r²SCAN gives cubic ScRhAuZn in F-43m, no. 216 a states at the Fermi level of 0.55 per eV per atom.
r²SCAN gives Ti2Ga2Al in P4/m a states at the Fermi level of 0.55 per eV per atom.
r²SCAN gives cubic K3Cd4F12 in Im-3, no. 204 a states at the Fermi level of 0.33 per eV per atom.
r²SCAN predicts that Fe3PtN in Pm-3m has a states at the Fermi level of 0.66 per eV per atom.